Computed values

* amorphous Ga-Zn mixed oxide with a molar Ga-to-Zn ratio of 2:1, Zn atom (bonded to 4 O; 2.09 Å from the defect) at an O vacancy holding one H (charge +1; as H on metal; the missing O was bonded to 2 Ga and 2 Zn; nearest metals Ga at 1.8 Å, Zn at 2.1 Å, Ga at 2.4 Å, Zn at 2.6 Å and Ga at 3.4 Å): DFT (r2SCAN) (remark: such values missed their lab check; a learned potential made the glass; the sign means little, as η is near 1) quadrupole coupling C_Q of ⁶⁷Zn 29.0 MHz, field-gradient asymmetry η 1